Computed values

We ran rVV10 on a (110)-oriented CrNb surface (Pm-3m) (thickness t = 6.5 Å) and found that its DOS near EF (about ±0.2 eV) is 1.329 states/eV per atom, its near-EF spin polarization is -5.92 % and its largest single-site spin moment (m_max) is 1.522 Bohr magnetons.

We ran optB88-vdW on the (110) surface of TiPt2Cu (P4/mmm) (9.1 Å film) and found that its DOS near EF (about ±0.2 eV) is 0.397 states/eV per atom.

When a (10-11)-oriented Ir6Ta7 surface (R-3m) (thickness t = 8.9 Å) is calculated with DFT-r2SCAN, the DOS near EF (about ±0.2 eV) is 0.919 states/eV per atom.

When the (100) surface of Ge5Si3C2 (Imm2) (3.6 Å film) is calculated with DFT-HSE06, the DOS near EF (about ±0.2 eV) is 0.119 states/eV per atom.

We ran DFT (LDA) on a (10-11)-oriented Bi3SnAu3 surface (R-3) (thickness t = 13.6 Å) and found that its DOS near EF (about ±0.2 eV) is 0.417 states/eV per atom.

When a (110)-oriented AlZnCuNi surface (F-43m) (thickness t = 4.1 Å) is calculated with DFT (LDA), the DOS near EF (about ±0.2 eV) is 0.575 states/eV per atom.

When Ag5ZrSc4 (P4/mmm) is calculated with r²SCAN+SOC, the DOS near EF (about ±0.2 eV) is 0.887 states/eV per atom.

When the (010) surface of CaAu2Zn5 (Immm) (11.1 Å film) is calculated with DFT-HSE06, the DOS near EF (about ±0.2 eV) is 0.330 states/eV per atom.

When Ga2ZnV (I-4m2) is calculated with DFT (LDA), the DOS near EF (about ±0.2 eV) is 0.495 states/eV per atom and the average Fermi velocity is 3.671 10⁵ m/s.

When the (100) surface of YZrAs (P4/nmm) (4.1 Å film) is calculated with DFT-r2SCAN, the DOS near EF (about ±0.2 eV) is 1.662 states/eV per atom.

When Rh3YP (I4mm) is calculated with DFT-HSE06, the DOS near EF (about ±0.2 eV) is 0.332 states/eV per atom.

When the (001) surface of Nb6Mn5Ru (Immm) (19.4 Å film) is calculated with HISS, the DOS near EF (about ±0.2 eV) is 0.352 states/eV per atom.

We ran DFT-HSE06 on a (11-20) slab of SnNi (ca. 14 Å thick, outermost tin exchanged for antimony) (remark: doubtful) and found that its DOS near EF (about ±0.2 eV) is 0.467 states/eV per atom.

We ran DFT-PBEsol on GaNi2Y (P6_3/mmc) and found that its DOS near EF (about ±0.2 eV) is 0.565 states/eV per atom, its Hill shear modulus is 46.74 GPa, its Young's modulus (Voigt–Reuss–Hill average) is 121.9 GPa, its C11 is 209.1 GPa, its C12 is 99.94 GPa and its C13 is 58.81 GPa.

We ran rev-vdW-DF2 on a (100)-oriented La3GeN surface (P4/mbm) (thickness t = 10.5 Å) and found that its DOS near EF (about ±0.2 eV) is 0.870 states/eV per atom.

When a (110)-oriented Mn2Ti7 surface (C2/m) (thickness t = 11.5 Å) is calculated with r²SCAN+rVV10, the DOS near EF (about ±0.2 eV) is 0.969 states/eV per atom.

We ran optB88-vdW on a (110)-oriented Mo2WTa3 surface (P4/mmm) (thickness t = 9.0 Å) and found that its DOS near EF (about ±0.2 eV) is 0.859 states/eV per atom.

We ran DFT-r2SCAN on a (010)-oriented SnZnSc surface (Pnma) (thickness t = 8.6 Å) and found that its DOS near EF (about ±0.2 eV) is 0.578 states/eV per atom.

We ran DFT-r2SCAN on Zn2Pd3Nb (P4/mmm) and found that its DOS near EF (about ±0.2 eV) is 0.378 states/eV per atom.

We ran DFT-PBEsol on Al2Zn2Pd3 (R-3m) and found that its DOS near EF (about ±0.2 eV) is 0.256 states/eV per atom.

When a (0001)-oriented Cu2Ir surface (P-3m1) (thickness t = 6.3 Å) is calculated with DFT-PBEsol, the DOS near EF (about ±0.2 eV) is 0.946 states/eV per atom.

We ran DFT-r2SCAN on the (010) surface of Sc2Co2Si (C2/c) (10.0 Å film) and found that its DOS near EF (about ±0.2 eV) is 0.762 states/eV per atom.

When a (001)-oriented NiPd2VGe2 surface (P-4m2) (thickness t = 19.9 Å) is calculated with DFT-HSE06, the DOS near EF (about ±0.2 eV) is 0.253 states/eV per atom, the near-EF spin polarization is -16.04 % and the largest single-site spin moment (m_max) is 2.178 Bohr magnetons.

When a (10-10)-oriented Zn2IrSr surface (P6_3/mmc) (thickness t = 11.2 Å) is calculated with DFT-r2SCAN, the DOS near EF (about ±0.2 eV) is 0.387 states/eV per atom.